{"formula": "SrPd2Al", "sg": "Pmmn", "case": "(100) surface, 8.6 Å film", "xc": "v2-sregTM", "work function [eV]": 3.53}
{"formula": "LiTa3O8", "sg": "P2_1/c", "xc": "r²SCAN", "mean electronic relative permittivity": 4.692, "long-wavelength refractive index (mean over directions)": 2.166}
{"formula": "CdZrF6", "sg": "Fm-3m", "case": "(001) surface, 8.4 Å film", "xc": "WC", "ionization potential [eV]": 9.74}
{"formula": "InGa2Al2P5", "sg": "I-4m2", "case": "neutral copper in an interstitial position (Cu(i)), 30-atom cell, from the pure elements", "xc": "r2SCAN+SOC", "remark": "doubtful: it includes the strain energy of another functional's geometry", "formation energy [eV]": 2.17}
{"formula": "Ba3CrN3", "sg": "P6_3/m", "case": "oxygen at the nitrogen position (O(N)), 1 in 12", "xc": "PBEsol", "density of states within about 0.4 eV of the Fermi level [states/eV per atom]": 0.298, "spin polarisation near the Fermi level [%]": 11.09, "net spin moment of the cell [μB]": 0.890, "largest spin moment on one atom [μB]": 0.599}
{"formula": "disodium acetylide (NaC)", "sg": "Immm", "case": "lithium at the sodium position (Li(Na)), 1 in 16", "xc": "WC", "theoretical widest gap near the Fermi level [eV]": 3.455, "theoretical gap between filled and empty levels [eV]": 3.455}
{"formula": "RuCo2Cu", "sg": "I-4m2", "case": "(100) surface plane, 3.5 Å film", "xc": "r²SCAN", "work function [eV]": 4.62}
{"formula": "Ga2AlB2As5", "sg": "Cm", "case": "(010) surface plane, 7.4 Å film", "xc": "MACE-MPA-0 (machine-learned potential)", "surface energy [J/m²]": 0.42}
{"formula": "In2MnZnF6", "sg": "Fm-3m", "case": "antimony at the manganese position (Sb(Mn)), 1 in 4", "xc": "r²SCAN", "remark": "doubtful: the moment doesn't fit the electron count, so bands are partly filled on this k-mesh", "net spin moment of the cell [μB]": 14.59, "largest spin moment on one atom [μB]": 4.429}
{"formula": "Hf4Te3SeH4I4", "sg": "R3m", "xc": "HSE06+D3", "density [g/cm³]": 7.958, "mean distance to the nearest neighbour [Å]": 2.493, "lattice constant a [Å]": 7.389, "lattice constant c [Å]": 22.34, "mean distance from Te to its 6 nearest neighbours [Å]": 2.884, "mean distance from Se to its 6 nearest neighbours [Å]": 2.718}
{"formula": "SnSiGe2", "sg": "Imm2", "case": "(110) surface plane, 11.8 Å film, hydrogen-capped", "xc": "HSE12", "electron affinity [eV]": 3.18}
{"formula": "Ti2NbAl3", "sg": "Cmmm", "case": "(010) surface plane, 11.9 Å film", "xc": "HSE06", "density of states within about 0.2 eV of the Fermi level [states/eV per atom]": 0.517}
{"formula": "Mg5Se2S2Te", "sg": "Cm", "xc": "M06", "theoretical band gap [eV]": 3.31}
{"formula": "BeAg2SiS4", "sg": "I-4", "case": "antimony at the silicon position (Sb(Si)), 1 in 5", "xc": "optB86b-vdW", "net spin moment of the cell [μB]": 0.967, "largest spin moment on one atom [μB]": 0.114}
{"formula": "Ga6PSb4As", "sg": "C2", "xc": "HSE06", "mean distance from As to its 4 nearest neighbours [Å]": 2.491, "mean distance from Sb to its 4 nearest neighbours [Å]": 2.642}
{"formula": "CsCrTe2", "sg": "R-3m", "case": "(11-20) surface plane, 6.2 Å film", "xc": "r2SCAN+rVV10", "work function [eV]": 3.39}